Simulation summary

Task: estimate the LAK on r2SCAN geometries result for an O atom (bonded to 3 In; 2.52 Å from the defect) at an O vacancy with one H 2.8 Å away (charge -1; as H on metal; the missing O was bonded to 3 In and 1 Ga; the metals nearest to the vacant site are Ga at 1.4 Å, In at 2.0 Å, In at 2.5 Å, In at 3.6 Å and Ga at 3.9 Å) in a-In–Ga–Zn–O with cation ratio In:Ga:Zn = 3:1:1 (remark: such values missed their lab check; a learned potential made the glass; metals trap two of the electrons, and in HSE06 such forms are almost never as stable as charge +1).
Answer: ¹⁷O quadrupolar coupling constant C_Q 4.23 MHz

Task: estimate the HSE result for Ca on Si's site in 4H-SiC [P63mc] (4H polytype, charge +1, spin 3/2, on the quasi-cubic site of Si, about Cs symmetry, nucleus: C with 4 Si at 1.87 to 1.90 Å, 2.79 Å from the atom with the most spin, mean of 3 alike) (remark: a state with opposed spins is lower; the ground state is unsure).
Answer: carbon-13 contact hyperfine coupling 5.34 MHz, axial component b of the carbon-13 hyperfine tensor (A∥ = a + 2b) 1.97 MHz, spin density integrated over the atom's Voronoi cell 0.052 electrons, atomic s spin population ρ_s (PAW sphere) 0.003 electrons and l = 1 component of the spin population in the atom's PAW sphere 0.031 electrons

Task: estimate the PBEsol (partly with r2SCAN force constants) + T-matrix and Boltzmann transport result for H on N's site in BN [F-43m] (neutral, H relaxed off the site, 1e20 defects/cm³, 300 K, relaxation-time approximation) (remark: the same calculation in r2SCAN missed its lab check; from a small supercell, whose images affect the defect strongly; rough, as a distortion around the defect is nearly unstable).
Answer: cut-off frequency below which phonon modes account for 50% of the lattice heat conduction 6.4 THz and phonon mean free path Λ corresponding to a normalized cumulative thermal conductivity of 50% 150 nm

Task: estimate the ωB97M-V/SMD//B3LYP-D4 result for the aqueous cleavage of the Ge-Ge bond of Ge(OGeH3)3-GeH3 (a cluster model of germanium under its native oxide) by F⁻ (3 additional explicit water molecules, 1 M etchant, associative mechanism) (remark: this method missed its lab check; the change with temperature is unreliable; rough, as its top isn't a saddle; ωB97M-V's barriers for Ge and SiGe are far above those from measured etch rates).
Answer: ΔG‡ at 80 °C (maximum rise in G from the reactants or any prior minimum) 142.0 kJ/mol and log10 of the Eyring rate constant per bond (s⁻¹) at 80 °C and 1 M etchant -8.1

Task: estimate the r²SCAN result for N-doped Pca2₁ Hf₀.₅Zr₀.₅O₂ with N substituting on 3.12% of the anion sublattice and compensating O vacancies on 1.56% of O sites ((111) film, -2% epitaxial strain, one Hf₁₆Zr₁₆O₆₁N₂ SQS supercell) (remark: not checked against measurements).
Answer: mean static dielectric constant at fixed strain 22.5, out-of-plane static dielectric constant at fixed strain 23.8, one third of the trace of the optical dielectric tensor 4.96, ε_a at fixed strain (static, long axis) 19.7, b-axis static k value at fixed strain 23.5 and static dielectric tensor component ε_33 at fixed strain, with 3 along the polar axis c 24.4

Q: What does r2SCAN-D4//ωB97X-D3(BJ) give for gaseous Cu(hfac)2⁺ (triplet, cation of: bis(hexafluoroacetylacetonato)copper) (remark: the singlet is spin-contaminated, so the true gap is probably about twice this; a ground state's spin is unsure)?
A: The singlet–triplet electronic energy gap (E_S − E_T) is 0.06 eV.

Q: What does r2SCAN on r2SCAN+rVV10 geometries give for a surface O atom (bonded to H, and to Si of the adsorbate; accepting an H bond from O, donating an H bond to O; 0.3 Å above the adsorbate-free surface's top heavy atom) beside reacted SiH2Cl2 (split into ClH3OSi (with OH from the slab, with no bond to the surface) and Cl (on Al)) on hydroxylated α-Al₂O₃(0001) substrate with 5.1 × 10¹⁴ terminal and 5.1 × 10¹⁴ bridging OH groups per cm² (surface concentration Γ = 0.73 nm⁻²) (remark: other products may be lower)?
A: The ground-state QTAIM charge of O is -1.52 e and the final-state partial charge on O from Bader analysis, including the charge of the core hole is -0.89 e.

Q: What does r2SCAN ΔSCF on r2SCAN+rVV10 geometries give for a Ta atom (bonded to H and 5 Cl) of intact adsorbed TaCl5 on Si0.5Ge0.5(100)-(2×1), with one H on each dimer atom (coverage 0.82 per nm²) (remark: its lab check passed, but had no case like this; one random arrangement of the alloy; its calibration, in a metal, may not carry over; less sure, as electrons probably drifted into a level that the hole pulls down; less sure for a transition metal in a compound)?
A: The Ta 4f7/2 core-level binding energy (CLBE, from the surface's pre-adsorption vacuum level, aligned to one measured peak) is 31.50 eV.